First-principles data

missing O atom with H added, near the boundary of amorphous SiO2 on amorphous InGaZnO4 (model 2), 3.2 Å into the amorphous InGaZnO4 from interface 1
functional: r2SCAN meta-GGA
remark: one site in one model; one charge is only metastable; the glass itself may hold the carrier; the passivant doesn't stay bonded at the defect; includes a wider rearrangement of the stack; an unsure charge correction; the same calculation in HSE06 missed its lab check
trap energy ET − EV for the +3/+1 transition, with respect to the a-InGaZnO4 valence band: 1.77 eV

O vacancy with 2 neighboring O replaced by 2 N, near the a-Al2O3/a-InGaZnO4 interface, 5.1 Å into the amorphous Al2O3 from interface 1
functional: HISS
remark: one site in one model; a metastable level in HSE06; the defect moves or rebonds away from this site; includes a wider rearrangement of the stack; the same calculation in HSE06 missed its lab check
trap energy ET − EV for the +1/0 transition, with respect to the a-InGaZnO4 valence band: 2.42 eV

interstitial O near the interface of amorphous HfO2 on amorphous InGaZnO4, 3.9 Å into the amorphous HfO2 from interface 1, bonded to 3 Hf + 1 O at charge +2, bonded to 3 Hf at charge -2
functional: r2SCAN meta-GGA
remark: one site in one model; the glass itself may hold the carrier; includes a wider rearrangement of the stack; the defect moves or rebonds away from this site; not converged with the cell's size; its depth differs with its charge; the same calculation in HSE06 missed its lab check
trap energy ET − EV for the +1/-2 transition, with respect to the a-InGaZnO4 valence band: 1.04 eV